First-principles data

Crystal	Space group	System	Theory	Remark	Result
Ni₃Pd₃In₂	No. 160	at 3 GPa	r²SCAN	-	DOS within ~0.2 eV of EF 0.626 states/eV per atom
SiSn	No. 160	applied [11̄00]–[112̄0] shear of +5.4%	PBEsol	-	theoretical band gap Eg 0.00 eV
Ag₂HfMoF₁₂	No. 65	-1% uniaxial strain parallel to [010]	rev-vdW-DF2	-	lattice parameter along the a axis 7.251 Å; cell length b 7.198 Å; lattice parameter c 9.529 Å; mass density 4.796 g/cm^3; mean distance to the closest neighbouring atom 1.973 Å; minimum first-shell distance around Ag 2.270 Å
In2VPO8	Amm2	-	PBEsol	doubtful	direction-averaged hole mass mh (harmonic mean) 1.684 m0